{"compound": "BaCaPt2Ga2", "space_group": "P-3m1", "method": "DFT (PBEsol)", "density of states within about 0.2 eV of the Fermi level [states/eV per atom]": 0.545, "shear modulus (Hill average) [GPa]": 20.27, "Young's modulus (Hill average) [GPa]": 55.43, "elastic constant C11 [GPa]": 131.5, "elastic constant C12 [GPa]": 77.77, "elastic constant C13 [GPa]": 54.34}
{"compound": "hexagonal Al2InP2As(10-10) slab", "space_group": "P63mc, No. 186", "system": "t_film = 10.4 Å", "method": "hybrid DFT (HSE06)", "computed smallest direct gap [eV]": 1.619}
{"compound": "cubic Ti6CSb2", "space_group": "Fm-3m, No. 225", "method": "hybrid DFT (HSE06)", "computed band gap [eV]": 0.00}
{"compound": "B20 NiSi(001) slab", "space_group": "P213, No. 198", "system": "t_film = 11.2 Å", "method": "DFT (PBEsol)", "surface energy [J/m2]": 1.07}